Simulation summary

## Cu6SnMoSe4S4 [Imm2]
PET-MAD-S 1.6 (machine-learned potential) results
enthalpy of formation: -0.44 eV per atom

## La2Br4ICl [Amm2]
r2SCAN results
theoretical VBM–CBM gap: 2.87 eV

## TiTaMoRu [P4mm]
PBEsol results
Debye temperature (elastic): 373.4 K

## AuSn2 [R-3m]
LDA results
remark: without LO-TO splitting
top zone-centre optical mode: 122 cm^-1

## thallium(I) orthovanadate (Tl3VO4) [Imm2], [100] axis strained uniaxially by +1.5%
r2SCAN results
remark: without LO-TO splitting
top zone-centre optical mode: 831 cm^-1

## Mg2CdZnSe4 [P3m1]
PBEsol results
V/N: 25.7 Å³ per atom

## SrCa2SSe2 [Immm]
QSGW results
theoretical VBM–CBM gap: 4.21 eV

## Ta2PtAl3 [P63/mmc]
HSE06 results
elastic stiffness coefficient c33: 381.4 GPa
elastic stiffness coefficient c44: 119.0 GPa
Poisson's ratio (Hill): 0.243
polycrystalline longitudinal sound velocity: 5.537 km/s
transverse acoustic velocity v_T in polycrystalline form: 3.228 km/s
Debye temperature (elastic): 428.7 K

## ordered Mg0.4Cd0.6Te [I-4m2], [100] axis strained uniaxially by +0.8%
PBEsol results
energy relative to the unstrained structure: 0.251 meV per atom
σ (uniaxial, tension positive): 0.296 GPa

## sodium tetrachlorozincate (Na2ZnCl4) [Cmmm]
r2SCAN results
theoretical VBM–CBM gap: 4.87 eV

## V2Co3Ni [Cmmm], at 2.5 GPa
r2SCAN results
wavenumber of the lowest-lying optical phonon at the Brillouin zone centre (negative if imaginary): 148.2 cm^-1

## Ni3Pb [Pm-3m], in the unit cell of Pt3Pb
r2SCAN+SOC results
net spin moment: 0.43 μB/atom